DFT results

Formula & Case & Functional & Remark & Result \\
\hline
slab model of the orthorhombic Pca21 HfO2 (101) surface (free-standing, 8 cation layers) & P_s along c, 2 × (F⁻ adsorbed on the + face, F replacing O on the − face) per cell of area 36 Å² & r2SCAN+rVV10 & not checked against measurements; it may have no barrier to the lower form; only metastable & mean nearest-neighbor cation–anion distance in cation layer 1 from the polarization's positive face 2.068 angstrom; mean nearest-neighbor cation–anion distance in cation layer 2 from the polarization's positive face 2.139 angstrom; mean nearest-neighbor cation–anion distance in cation layer 3 from the polarization's positive face 2.136 angstrom; mean nearest-neighbor cation–anion distance in cation layer 4 from the polarization's positive face 2.156 angstrom; mean nearest-neighbor cation–anion distance in cation layer 5 from the polarization's positive face 2.126 angstrom; mean nearest-neighbor cation–anion distance in cation layer 6 from the polarization's positive face 2.126 angstrom \\
slab model of the orthorhombic Pca21 Hf0.5Zr0.5O2 (111) surface (free-standing, 5 cation layers) & [001] polar axis, Hf and Zr on alternating atomic planes, pristine surfaces & r2SCAN+rVV10 & not checked against measurements & mean nearest-neighbor cation–anion distance in cation layer 1 from the polarization's positive face 2.109 angstrom; mean nearest-neighbor cation–anion distance in cation layer 2 from the polarization's positive face 2.130 angstrom; mean nearest-neighbor cation–anion distance in cation layer 3 from the polarization's positive face 2.131 angstrom; mean nearest-neighbor cation–anion distance in cation layer 4 from the polarization's positive face 2.132 angstrom; mean nearest-neighbor cation–anion distance in cation layer 5 from the polarization's positive face 2.115 angstrom \\
substrate-free ZrO2 film 2 cation layers thick, cut parallel to the (010) plane of the monoclinic P21/c crystal & no adsorbates & r2SCAN+rVV10 & not checked against measurements; it may have no barrier to the lower form; only metastable & average bond length in cation layer 1 from the surface with the higher vacuum level 2.084 angstrom; average bond length in cation layer 2 from the surface with the higher vacuum level 2.048 angstrom \\